formula & space group & theory & cell volume per atom [Å^3/atom] \\
\hline
monoclinic ordered LaInTe0.5Se1.5 & Pm & TPSSh & 27.5 \\